Crystal & System & Functional & Remark & Result \\
\hline
CH$_{2}$CC* + O* -> CHCC* + OH* on Mo (111) & - & harmonic transition-state theory on r2SCAN+rVV10//rev-vdW-DF2 & the same calculation in rev-vdW-DF2 missed its lab check on barriers & log10 of the forward rate constant in s⁻¹ (200 °C, per site at unit coverages) 0.5; log10 of the forward rate constant in s⁻¹ (300 °C, per site at unit coverages) 2.7; log10 of the forward rate constant in s⁻¹ (400 °C, per site at unit coverages) 4.2; log10 of the backward rate constant in s⁻¹ (300 °C, per site at unit coverages) 6.5 \\
the reaction Ru(cymene)* → Ru* + cymene* on Ru(10-11) & cymene: p-cymene & harmonic transition-state theory on r2SCAN+rVV10//rev-vdW-DF2 & the same calculation in rev-vdW-DF2 missed its lab check on barriers; the path may rise further; only an estimate, as no saddle converged & log10 of the forward rate constant in s⁻¹ (200 °C) 1.4; log10 of the forward rate constant in s⁻¹ (300 °C) 3.5; log10 of the forward rate constant in s⁻¹ (400 °C) 4.9; log10 of the backward rate constant in s⁻¹ (300 °C, per site at unit coverages) 0.2 \\
the reaction SiCl3OCH3* → CH3O* + SiCl3* on Si-terminated TaSi2(10-12) & - & harmonic transition-state theory on optB88-vdW//rev-vdW-DF2 & the same calculation in rev-vdW-DF2 missed its lab check on barriers; DFT didn't follow the whole path & log10 of the forward rate constant in s⁻¹ (200 °C) 6.1; log10 of the forward rate constant in s⁻¹ (300 °C) 6.9; log10 of the forward rate constant in s⁻¹ (400 °C) 7.5; log10 of the backward rate constant in s⁻¹ (300 °C, per site at unit coverages) 1.2; log10 of the reaction probability per collision from the gas (300 °C) -4.9 \\
surface reaction TiCl$_{4}$(ads) + H(ads) → TiCl$_{3}$(ads) + HCl(ads) on N/Ti-terminated TiN(100) & - & harmonic transition-state theory on RPBE//rev-vdW-DF2 & the saddle is only one stage's, and another may be higher; freeing the products takes more than this barrier; DFT didn't follow the whole path; a reactant or product has no intact minimum & log10 of the forward rate constant in s⁻¹ (200 °C, per site at unit coverages) -5.7; log10 of the forward rate constant in s⁻¹ (300 °C, per site at unit coverages) -2.3; log10 of the forward rate constant in s⁻¹ (400 °C, per site at unit coverages) 0.2 \\
surface reaction SiH$_{2}$N(CH$_{3}$)$_{2}$_ads → N(CH$_{3}$)$_{2}$_ads + SiH$_{2}$_ads on tetragonal MoSi$_{2}$(112), Si termination & - & harmonic transition-state theory on r2SCAN+rVV10//rev-vdW-DF2 & the same calculation in rev-vdW-DF2 missed its lab check on barriers & log10 of the forward rate constant in s⁻¹ (200 °C) 7.7; log10 of the forward rate constant in s⁻¹ (300 °C) 8.6; log10 of the forward rate constant in s⁻¹ (400 °C) 9.3; log10 of the backward rate constant in s⁻¹ (300 °C, per site at unit coverages) 7.6 \\
the reaction Ti(CH3CH(CH3)O)4* → Ti(CH3CH(CH3)O)3* + CH3CH(CH3)O* on Si-terminated C54-TiSi2(111) & - & harmonic transition-state theory on optB88-vdW//rev-vdW-DF2 & the same calculation in rev-vdW-DF2 missed its lab check on barriers & log10 of the forward rate constant in s⁻¹ (200 °C) -1.3; log10 of the forward rate constant in s⁻¹ (300 °C) 1.2; log10 of the forward rate constant in s⁻¹ (400 °C) 3.0; log10 of the backward rate constant in s⁻¹ (300 °C, per site at unit coverages) -1.1; log10 of the reaction probability per collision from the gas (300 °C) -2.5 \\
formation of AlH* and hfac* from AlH(hfac)* on the Rh(111) substrate & hfac: hexafluoroacetylacetonate & harmonic transition-state theory on r2SCAN+rVV10//rev-vdW-DF2 & the same calculation in rev-vdW-DF2 missed its lab check on barriers; only an estimate, as no saddle converged; the slab's lower magnetic state isn't used & log10 of the forward rate constant in s⁻¹ (200 °C) -6.2; log10 of the forward rate constant in s⁻¹ (300 °C) -2.8; log10 of the forward rate constant in s⁻¹ (400 °C) -0.4; log10 of the backward rate constant in s⁻¹ (300 °C, per site at unit coverages) 9.5 \\
the reaction SiHCl* → SiH* + Cl* on Ni-terminated δ-Ni2Si(100) (axes b < a < c) & - & harmonic transition-state theory on rev-vdW-DF2 & this method missed its lab check on barriers & log10 of the forward rate constant in s⁻¹ (200 °C) 10.0; log10 of the forward rate constant in s⁻¹ (300 °C) 10.4; log10 of the forward rate constant in s⁻¹ (400 °C) 10.8; log10 of the backward rate constant in s⁻¹ (300 °C, per site at unit coverages) 10.2 \\
the reaction HCOOH* → COOH* + H* on Ir(211) & - & harmonic transition-state theory on optB88-vdW//rev-vdW-DF2 & the same calculation in rev-vdW-DF2 missed its lab check on barriers; the saddle is mainly another motion than the bond's breaking & log10 of the forward rate constant in s⁻¹ (200 °C) 11.1; log10 of the forward rate constant in s⁻¹ (300 °C) 11.3; log10 of the forward rate constant in s⁻¹ (400 °C) 11.5; log10 of the backward rate constant in s⁻¹ (300 °C, per site at unit coverages) 2.7; log10 of the reaction probability per collision from the gas (300 °C) 0.0 \\
elementary step CH$_{3}$CH$_{2}$CH$_{2}$CH* → CH$_{3}$CH$_{2}$CH$_{2}$C* + H* at the Ni/Si-terminated (111) surface of NiSi & - & harmonic transition-state theory on rev-vdW-DF2 & this method missed its lab check on barriers & log10 of the forward rate constant in s⁻¹ (200 °C) 2.5; log10 of the forward rate constant in s⁻¹ (300 °C) 4.4; log10 of the forward rate constant in s⁻¹ (400 °C) 5.7; log10 of the backward rate constant in s⁻¹ (300 °C, per site at unit coverages) 3.5 \\
the reaction SiI2CH2CHCH2* → SiICH2CHCH2* + I* on Si-terminated PtSi(011) (axes b < a < c) & - & harmonic transition-state theory on optB88-vdW//rev-vdW-DF2 & the same calculation in rev-vdW-DF2 missed its lab check on barriers & log10 of the forward rate constant in s⁻¹ (200 °C) 11.0; log10 of the forward rate constant in s⁻¹ (300 °C) 11.3; log10 of the forward rate constant in s⁻¹ (400 °C) 11.6; log10 of the backward rate constant in s⁻¹ (300 °C, per site at unit coverages) 7.9 \\
the reaction Ti(CH3)* → Ti* + CH3* on Al-terminated γ-TiAl(110) & - & harmonic transition-state theory on RPBE//rev-vdW-DF2 & may include the slab's own magnetism & log10 of the forward rate constant in s⁻¹ (200 °C) 4.4; log10 of the forward rate constant in s⁻¹ (300 °C) 6.0; log10 of the forward rate constant in s⁻¹ (400 °C) 7.2 \\